DFT results

Q: What does r2SCAN+U+rVV10 give for SnTiNaCl₆ [No. 15]?
A: The occupation n_3d per Ti atom is 2.4, the VBM-referenced center of mass of the occupied Ti 3d partial DOS is -2.51 eV, the occupation n_5s per Sn atom is 1.9, the VBM-referenced center of mass of the occupied Sn 5s partial DOS is -5.00 eV, the occupation n_5p per Sn atom is 1.2 and the occupation n_3p per Cl atom is 5.5.

Task: estimate the r²SCAN result for Al₉Cu₂Y₃ [No. 71].
Answer: bare conduction-electron plasma energy E_p 3.23 eV, minimum unscreened ħω_p over polarizations 2.58 eV, lowest plasmon energy 14.73 eV, solar absorptivity of the opaque material 39 %, daylight transmission at 10 nm thickness 16 % and width of the hyperbolic frequency range 0.00 eV

Task: estimate the r²SCAN result for GaAg₅ [No. 12].
Answer: V/N 17.1 Å^3/atom

Q: What does r2SCAN+rVV10 give for HfCuCsTe₂S [No. 63]?
A: The magnitude of the Cu quadrupole coupling constant is 16.6 MHz, the highest ν_NQR(Cu) is 8.94 MHz, the principal EFG component V_zz at the Hf site is -6.20 ×10²¹ V/m², the asymmetry parameter of the electric field gradient at Hf is 0.03, the magnitude of the Hf quadrupole coupling constant is 505 MHz and the highest ν_NQR(Hf) is 108 MHz.

Task: estimate the r²SCAN result for ZrNb3 [Immm].
Answer: average Bader volume of Zr 16.4 Å^3 and average Bader volume of Nb 20.1 Å^3

Q: What does r²SCAN give for AuCu₄Pd [No. 11]?
A: The unscreened plasma frequency is 6.50 eV, the rms band velocity at the Fermi level is 8.82 ×10⁵ m/s, the ρ_0 × λ is 10.6 ×10⁻¹⁶ Ω m², the minimum plasma frequency is 6.22 eV, the Drude plasma energy (maximum over directions) is 6.85 eV and the resistivity × MFP along the best axis is 9.83 ×10⁻¹⁶ Ω m².

Task: estimate the r2SCAN+rVV10 result for K3AgMg2Cl9 [C2/m].
Answer: minimum silver–chlorine bond distance d_min 2.40 angstrom, minimum magnesium–chlorine bond distance d_min 2.44 angstrom and minimum potassium–chlorine bond distance d_min 3.08 angstrom

Q: What does r2SCAN+U+rVV10 give for MnZnCs₂Cl₆ [No. 225]?
A: The energy separation to the next valence band of the same spin is 0.49 eV.

Task: estimate the r²SCAN result for AlCr₂ [No. 139].
Answer: reflectivity (450 nm) 53 %, reflectivity (550 nm) 51 %, reflectivity (633 nm) 50 % and reflectivity (650 nm) 51 %

Task: estimate the r2SCAN+rVV10 result for La₄Sb₂Te [No. 122].
Answer: density of states at the Fermi level 0.97 per eV per atom

Q: What does r2SCAN shifted to the HSE06 gap give for GdHSe [No. 187]?
A: The refractive index in the long-wavelength limit is 2.76, the electronic dielectric constant is 7.59, the optical constant n at 589 nm is 2.97, the long-wavelength birefringence is 0.039, the birefringence at 589 nm is 0.026 and the direct optical absorption onset E_onset at 1 μm⁻¹ is 2.89 eV.

Task: estimate the r²SCAN result for hexagonal AlPdGd.
Answer: shear modulus μ 35.2 GPa, E-modulus 94.2 GPa, Poisson's ratio ν 0.34, theoretical density 7.97 g/cc, bulk modulus B 96.4 GPa and universal anisotropic index 0.45

Q: What does r²SCAN give for ZnAg₂LiCl₆ [No. 1]?
A: The real permittivity ε′ at 633 nm is 3.3 and the imaginary relative permittivity (2nk) at 633 nm is 2.0.

Q: What does r²SCAN give for Al₂CuSi₂O₇F₂ [No. 62]?
A: The elastic stiffness constant C44 is 96.5 GPa, the elastic stiffness constant C55 is 92.2 GPa and the elastic stiffness constant C66 is 77.1 GPa.

Q: What does r²SCAN give for Zn₂Pt₃Mn [No. 123]?
A: The PDOS(E_F) of manganese 3d orbitals per eV per atom of Mn is 0.20, the PDOS(E_F) of platinum 5d orbitals per eV per atom of Pt is 0.15 and the PDOS(E_F) of zinc 3d orbitals per eV per atom of Zn is 0.008.

Q: What does r²SCAN give for Al₆NiSi₂ [No. 189]?
A: The ε_2 at 0.5 eV excluding the intraband (Drude) term is 56, the ε_2 at 0.75 eV excluding the intraband (Drude) term is 60, the ε_2 at 1 eV excluding the intraband (Drude) term is 48, the ε_2 at 1.25 eV excluding the intraband (Drude) term is 42, the ε_2 at 1.5 eV excluding the intraband (Drude) term is 49 and the ε_2 at 2 eV excluding the intraband (Drude) term is 46.